{"formula": "rhombohedral O₁₂PbSnSr₈", "sg": "R3̄, rhombohedral", "xc": "HSE", "threshold energy for strong absorption (10 per micrometer) [eV]": 4.460, "reflectance at 589 nm [%]": 10.07, "589 nm refractive index": 1.930, "k (589 nm)": 0.000, "193 nm refractive index": 2.372, "k (193 nm)": 0.443}
{"formula": "Ba4N2HBr", "sg": "R-3m", "case": "(11-20) surface, 8.0 Å film", "xc": "HSE", "surface energy [J/m^2]": 0.3}